Task: estimate the PBE result for a (110) slab of LiLaSn in F-43m.
Answer: surface energy 0.57 J/m²

Task: estimate the r²SCAN result for Ag10CdSb in C2/m.
Answer: theoretical band gap 0.00 eV

Q: What does r2SCAN+rVV10 give for RbCaI3 in Pnma?
A: The net moment is 0.00 μB per atom.

Task: estimate the r²SCAN result for SmTh2Al6 in P6/mmm (remark: 4f levels left out).
Answer: theoretical band gap 0.00 eV

Q: What does DD-RSH-CAM give for TlCdAsS3 in Cmce?
A: The theoretical band gap by DD-RSH-CAM is 2.64 eV.

Task: estimate the r²SCAN result for EuNbF6 in P-1.
Answer: energy of formation -3.58 eV per atom

Task: estimate the r2SCAN+rVV10 result for AcAlN2 in I-42d.
Answer: energy of formation -1.37 eV per atom

Q: What does PBEsol give for ⅔ CF3 + ⅓ P on Ge(111) (remark: counted from the hydrogen-terminated face)?
A: The added surface stress is 1.13 N/m.

Q: What does r2SCAN+rVV10 give for TlLaI4 in C2/m?
A: The density is 5.12 g/cm³, the energy above competing phases is 85 meV/atom and the cohesive energy is 3.42 eV/atom.

Q: What does r²SCAN give for RbBeBO3 in P-6?
A: The energy of formation is -2.57 eV per atom.

Task: estimate the PBE result for H3CO–Si(NH)(O)–S–Si–H dimers at +1.5% strain.
Answer: strain and crowding energy 0.78 eV per dimer and ionisation energy 4.28 eV

Task: estimate the PET-MAD result for a (20-1) slab of VAs2 in C2/m.
Answer: transition-state energy for splitting H2 by a learned potential, which relaxed the structures 0.42 eV, adsorption energy of whole H2 by a learned potential, which relaxed the structures -0.06 eV and energy of H2's fragments side by side by a learned potential, which relaxed the structures 0.41 eV

Task: estimate the r²SCAN result for Ca3Pd13Sb2 in Cmmm.
Answer: volume 18.6 Å³ per atom

Q: What does r2SCAN+rVV10 give for CeNH in R-3m?
A: The energy of formation is -1.21 eV per atom.

Task: estimate the PBEsol result for Si: the Si(001) surface with 1 Hf, 1 N and 1 H added, and 1 Si removed, structure 6c4608.
Answer: energy from the start 0.31 eV

Task: estimate the PBEsol result for the TaC/AlN/GaN structure at +0% strain with an 8-monolayer-thick barrier and In in channel monolayer 6 (remark: planes in order from the GaN).
Answer: sheet density 7.88 10¹²/cm², mean barrier height 2.07 eV, least buckling of a nitride plane 0.57 Å and depth of the electron gas 12.0 Å

Task: estimate the HSE06 result for ilmenite-type KSbO3.
Answer: theoretical band gap 4.61 eV

Task: estimate the PBE result for the H3C–Si(O)(O)–Si–H surface dimer at +0.5% strain.
Answer: strain and crowding energy 0.86 eV per dimer and ionisation energy 4.04 eV

Task: estimate the r²SCAN result for a (010) slab of RhPtGe in Pnma.
Answer: work function 4.95 eV

Task: estimate the r²SCAN result for Rh7Ga8 in R-3m.
Answer: energy of formation -0.69 eV per atom

Q: What does r2SCAN+rVV10 give for Pb3Sn in Pm-3m?
A: The volume is 29.7 Å³ per atom.

Task: estimate the PBEsol line-up and work functions (HSE06 valence edge cancels) result for the Rh/1-layer AlP/GaP(110) stack.
Answer: pinning slope S 0.14

Task: estimate the PBE result for ThCu2 in P6/mmm.
Answer: energy of formation -0.21 eV per atom

Q: What does r²SCAN give for CsNaMg2H6 in Fm-3m?
A: The theoretical band gap is 2.96 eV.